DFT results

Hg$_{2}$S$_{3}$Zn (space group Cc)
functional: HSE06 hybrid DFT
computed least direct gap: 1.20 eV

Cs$_{2}$F$_{6}$InSc (space group Fm$\bar{3}$m)
functional: G0W0 with the Bethe-Salpeter equation (from r²SCAN)
energy of the lowest direct exciton by G0W0 and the Bethe-Salpeter equation: 6.08 eV
computed binding energy of the exciton that the optical gap counts: 1.02 eV

Pt$_{3}$Tl (space group Pm$\bar{3}$m), spin-orbit: if heavy
functional: Eliashberg theory (on r²SCAN's linear response, with PBEsol's spin-orbit correction)
coherence length without defects in r2SCAN, with any correction for spin-orbit coupling: 309 nm
product of λ and the phonons' mean square energy in r2SCAN, with any correction for spin-orbit coupling: 55 meV²

inverse perovskite Ba$_{3}$OSi
functional: a photodiode's simulation (drift-diffusion, with HSE06's gap and AMSET on r²SCAN's bands)
photodiode bandwidth: 1.75 GHz
bandwidth-efficiency product: 1.75 GHz
saturation current density: 181.1 A/cm²
quantum efficiency at 193 nm: 100 %

KH (space group Fm-3m)
functional: r2SCAN meta-GGA
formation energy: -0.29 eV per atom
experiment: formation enthalpy = -57.7 kJ/mol (rock-salt, 298 K)

Au$_{2}$HfPd (space group Pmmn)
functional: r2SCAN meta-GGA
bulk modulus: 175 GPa

AuCdO$_{2}$ (space group P$\bar{1}$)
functional: HSEsol
remark: without LO-TO splitting
highest zone-center phonon frequency: 673 cm⁻¹

GeMg$_{2}$N$_{4}$Sn (space group Pmn2$_{1}$)
functional: r2SCAN meta-GGA
lattice thermal conductivity along a at 300 K by the Boltzmann equation in r2SCAN: 58.89 W/(m K)
lattice thermal conductivity along b at 300 K by the Boltzmann equation in r2SCAN: 42.19 W/(m K)
lattice thermal conductivity along c at 300 K by the Boltzmann equation in r2SCAN: 54.83 W/(m K)
free path beyond which half of the heat is carried at 300 K by the Boltzmann equation in r2SCAN: 389.5 nm
mean lattice thermal conductivity with one isotope of each element at 300 K by the Boltzmann equation in r2SCAN: 57.39 W/(m K)
share of the heat-carrying phonons' scattering that is by four-phonon collisions at 300 K by the Boltzmann equation in r2SCAN: 2.0 %

cementite-type PPd$_{3}$
functional: r2SCAN meta-GGA
highest vibration at Γ, without the longitudinal shift: 407 cm⁻¹
lowest optical vibration: -13 cm⁻¹

Ga$_{3}$Gd$_{3}$O$_{12}$Sc$_{2}$ (space group Ia$\bar{3}$d)
functional: HSE06 hybrid DFT
computed least direct gap: 5.36 eV
computed band gap with spin-orbit coupling: 5.32 eV
experiment: band gap = 6.4 eV (garnet, 298 K)

GeO$_{4}$V (space group I4$_{1}$md)
functional: r²SCAN+U
formation energy: -2.20 eV per atom

Ge$_{2}$Pd (space group Pnnm)
functional: r²SCAN+rVV10
bulk modulus: 118 GPa

Sc$_{4}$Zn (space group C2/m), (40$\bar{1}$) slab
functional: DFT (PBEsol)
surface energy: 1.34 J/m²

Mg$_{2}$RuSi (space group P6$_{3}$/mmc)
functional: r²SCAN+rVV10
volume: 16.7 Å³ per atom

Ca$_{2}$FeO$_{6}$Ta (space group P2$_{1}$/m)
functional: Boltzmann equation in r²SCAN
share of the lattice thermal conductivity that is tunnelling between modes at 300 K by the Boltzmann equation in r2SCAN: 15.75 %
mean width of the phonons, as a share of their frequency, at 300 K by the Boltzmann equation in r2SCAN: 2.82 %

HfN$_{4}$Zr$_{3}$ (space group Pm$\bar{3}$m)
functional: DFT (PBEsol)
resistivity at 300 K: 10.8 μΩ cm